Within PBEsol, RbLaAsCl (space group R3m, No. 160) (lattice fixed to that of CsLaAsCl) is found to have an average distance from each atom to its closest neighbor of 3.115 Å and an average distance from the Rb site to its 6 nearest neighbors of 3.539 Å.
CuAu-ordered Ga2SbAs (space group P-4m2) (+1.6% biaxial strain in the (100) plane, other dimensions held) was studied in PBEsol, where its average distance from each atom to its closest neighbor equals 2.555 Å, its shortest As–X distance (X in the first shell) equals 2.523 Å and its maximum first-shell bond length around arsenic equals 2.537 Å.
NbHfCN (space group R3m, No. 160) (lattice fixed to that of VHfCN) was studied in PBEsol, where its average distance from each atom to its closest neighbor equals 2.159 Å and its average distance from the Nb site to its 6 nearest neighbors equals 2.159 Å.
Within PBEsol, Li₂SbNbO₆ (space group R3̄, No. 148) (uniaxial ε_[112̄0] = +2%, ε⊥ = 0) is found to have an average distance from each atom to its closest neighbor of 1.984 Å, a shortest Nb–X distance (X in the first shell) of 1.978 Å and a maximum first-shell bond length around niobium of 1.992 Å.
Within PBE, a 2D sheet of Bi₂As₄Se₆Te₃ is found to have an average distance from each atom to its closest neighbor of 2.729 Å, a geometric thickness (center to center of the outermost atoms) of 7.216 Å, an a-axis lattice constant of 4.023 Å, a lattice constant b of 21.07 Å and an average distance from the As site to its 6 nearest neighbors of 2.847 Å.
ordered W₀.₅Mo₀.₅Se₂ (space group P3̄m1, No. 164) (biaxially strained by +3% in the (0001) plane, cell otherwise fixed) was studied in rev-vdW-DF2, where its average distance from each atom to its closest neighbor equals 2.565 Å, its shortest Se–X distance (X in the first shell) equals 2.562 Å and its maximum first-shell bond length around selenium equals 2.567 Å.
Within PBE, a 2D sheet of TiMo₃Se₄Te₄ (lattice fixed to that of Hf₃TiSe₄Te₄) is found to have an average distance from each atom to its closest neighbor of 2.627 Å, a geometric thickness (center to center of the outermost atoms) of 3.515 Å and an average distance from the Mo site to its 6 nearest neighbors of 2.740 Å.
ordered MoSe₀.₇₅Te₁.₂₅ (space group Pm, No. 6) (biaxially strained by +2% in the (001) plane, cell otherwise fixed) was studied in PBE+D3(BJ), where its average distance from each atom to its closest neighbor equals 2.635 Å, its shortest Te–X distance (X in the first shell) equals 2.697 Å and its maximum first-shell bond length around tellurium equals 2.835 Å.
In₂Sn (space group Fm3̄m, No. 225) (lattice fixed to that of Mg₂Sn) was studied in PBEsol, where its average distance from each atom to its closest neighbor equals 2.916 Å and its average distance from the In site to its 4 nearest neighbors equals 2.916 Å.
Within r²SCAN+D3(BJ), CrO3 (space group Ama2) (+3% uniaxial strain along [100], other dimensions held) (remark: doubtful) is found to have an average distance from each atom to its closest neighbor of 1.629 Å and a shortest Cr–X distance (X in the first shell) of 1.584 Å.
Within PBE, SnSi₂ (space group P3m1, No. 156) (biaxially strained by -3.6% in the (0001) plane, cell otherwise fixed) is found to have an average distance from each atom to its closest neighbor of 2.431 Å, a shortest Si–X distance (X in the first shell) of 2.342 Å and a maximum first-shell bond length around silicon of 2.590 Å.
YSe (space group Fm3̄m, No. 225) (lattice fixed to that of YS) was studied in PBEsol, where its average distance from each atom to its closest neighbor equals 2.729 Å and its average distance from the Se site to its 6 nearest neighbors equals 2.729 Å.
blue gold (AuIn₂) was studied in PBEsol, where its average distance from each atom to its closest neighbor equals 2.829 Å, its a-axis lattice constant equals 6.532 Å and its average distance from the In site to its 4 nearest neighbors equals 2.829 Å. In the lab, it shows a = 6.502 Å (fluorite).
MgGeO₃ (space group R32, No. 155) (biaxially strained by +1.6% in the (112̄0) plane, cell otherwise fixed) was studied in r²SCAN, where its average distance from each atom to its closest neighbor equals 1.939 Å, its shortest Mg–X distance (X in the first shell) equals 1.989 Å and its maximum first-shell bond length around magnesium equals 2.223 Å.
Ta3Ge4Si2 (space group C2) (+1.5% shear strain between [010] and [001]) was studied in r²SCAN, where its average distance from each atom to its closest neighbor equals 2.604 Å, its shortest Ge–X distance (X in the first shell) equals 2.607 Å and its maximum first-shell bond length around germanium equals 3.385 Å.
Within PBE, InGa3P4 (space group R3m) (+2.4% uniaxial strain along [1-100], other dimensions held) is found to have an average distance from each atom to its closest neighbor of 2.411 Å, a shortest P–X distance (X in the first shell) of 2.382 Å and a maximum first-shell bond length around phosphorus of 2.581 Å.
Within PBEsol, a 2D sheet of ZrSe₂ (+1.5% in-plane uniaxial strain perpendicular to the shortest lattice vector) is found to have an average distance from each atom to its closest neighbor of 2.677 Å, a geometric thickness (center to center of the outermost atoms) of 3.138 Å, a shortest Zr–X distance (X in the first shell) of 2.677 Å, a maximum first-shell bond length around zirconium of 2.689 Å and an in-plane transverse strain of -0.290 %.
ZrCuGa₂ (space group P4/nmm, No. 129) (lattice fixed to that of ZrCuSi₂) was studied in PBEsol, where its average distance from each atom to its closest neighbor equals 2.567 Å and its mean first-shell distance ⟨R⟩ for the Ga site equals 2.683 Å.
Within PBEsol, RuWO5 (space group Amm2) (+1.12% shear strain between [010] and [001]) is found to have an average distance from each atom to its closest neighbor of 1.879 Å, a shortest Ru–X distance (X in the first shell) of 1.869 Å and a maximum first-shell bond length around ruthenium of 2.103 Å.
Within PBE, Ca2AuInO4 (space group P4/mmm) (on the lattice of Ca2AuGaO4) is found to have an average distance from each atom to its closest neighbor of 2.202 Å and an average distance from the In site to its 4 nearest neighbors of 2.075 Å.
ordered W₀.₅Mo₀.₅STe (space group P3m1, No. 156) ([11̄00]–[0001] shear strain: +4.5%) was studied in PBE+D3(BJ), where its average distance from each atom to its closest neighbor equals 2.538 Å, its shortest S–X distance (X in the first shell) equals 2.416 Å and its maximum first-shell bond length around sulfur equals 2.443 Å.
Within PBEsol, ordered In₀.₅GaAl₀.₅Se₃ (space group R3, No. 146) (uniaxial ε_[0001] = -3%, ε⊥ = 0) is found to have an average distance from each atom to its closest neighbor of 2.527 Å, a shortest Ga–X distance (X in the first shell) of 2.523 Å and a maximum first-shell bond length around gallium of 2.645 Å.
In₂AlP₂Sb (space group Imm2, No. 44) (biaxially strained by +1.5% in the (100) plane, cell otherwise fixed) was studied in PBEsol, where its average distance from each atom to its closest neighbor equals 2.549 Å, its shortest In–X distance (X in the first shell) equals 2.573 Å and its maximum first-shell bond length around indium equals 2.779 Å.
CaTiO₂S (space group P4/mmm, No. 123) (lattice fixed to that of CaTiO₂Se) was studied in PBE, where its average distance from each atom to its closest neighbor equals 2.258 Å and its average distance from the S site to its 6 nearest neighbors equals 2.725 Å.
Within PBE, HfTa₂C₂Si (space group P3m1, No. 156) ([0001]–[11̄00] shear strain: +3%) is found to have an average distance from each atom to its closest neighbor of 2.286 Å, a shortest Si–X distance (X in the first shell) of 2.657 Å and a maximum first-shell bond length around silicon of 2.894 Å.
Within PBEsol, TiRu₂Al (space group Fm3̄m, No. 225) (lattice fixed to that of TiNi₂Al) is found to have an average distance from each atom to its closest neighbor of 2.524 Å and an average distance from the Ru site to its 8 nearest neighbors of 2.524 Å.
LiAg₂O₆ (space group P321, No. 150) (lattice fixed to that of LiAg₂F₆) was studied in PBEsol, where its average distance from each atom to its closest neighbor equals 2.018 Å and its mean first-shell distance ⟨R⟩ for the O site equals 2.041 Å.
PdS (space group P4₂/mmc, No. 131) (lattice fixed to that of PtS) was studied in PBE, where its average distance from each atom to its closest neighbor equals 2.334 Å and its average distance from the Pd site to its 4 nearest neighbors equals 2.334 Å.
Within PBE, RuNiCu2 (space group Cm) (+2% biaxial strain in the (100) plane, other dimensions held) is found to have an average distance from each atom to its closest neighbor of 2.544 Å, a shortest Ni–X distance (X in the first shell) of 2.549 Å and a maximum first-shell bond length around nickel of 2.679 Å.
Within PBEsol, TaNbC2 (space group Pmm2) (on the lattice of TaNbN2) is found to have an average distance from each atom to its closest neighbor of 2.214 Å and an average distance from the C site to its 6 nearest neighbors of 2.217 Å.
Within PBEsol, GeSiO4 (space group Cmmm) (+2.4% uniaxial strain along [001], other dimensions held) is found to have an average distance from each atom to its closest neighbor of 1.823 Å, a shortest Ge–X distance (X in the first shell) of 1.883 Å and a maximum first-shell bond length around germanium of 1.925 Å.
NbVO₄ (space group I4₁md, No. 109) (uniaxial ε_[001] = -4.5%, ε⊥ = 0) was studied in PBEsol, where its average distance from each atom to its closest neighbor equals 1.931 Å, its shortest V–X distance (X in the first shell) equals 1.921 Å and its maximum first-shell bond length around vanadium equals 1.942 Å.